Calculated properties

| Crystal | Space group | System | Functional | Result |
|---|---|---|---|---|
| Sc8N5 | R-3m, rhombohedral | neutral scandium self-interstitial, supercell size: 52 atoms | r2SCAN+rVV10 | DOS within ~0.4 eV of E_F 0.399 states/eV per atom |
| TiNbMo2 | P4/mmm | Ag substituting for Mo, 1 in 16 | r2SCAN+rVV10 | DOS within ~0.4 eV of E_F 1.028 states/eV per atom |
| Ba3FeSn2O9 | P-3m1, trigonal | - | SOGGA | DOS within ~0.4 eV of E_F 0.145 states/eV per atom; degree of spin polarisation around E_F 34.07 %; maximum local spin moment 3.204 μB |
| Li2NiO6I | R3 | - | PBEsol | DOS within ~0.4 eV of E_F 0.291 states/eV per atom; degree of spin polarisation around E_F 58.11 %; maximum local spin moment 0.678 μB |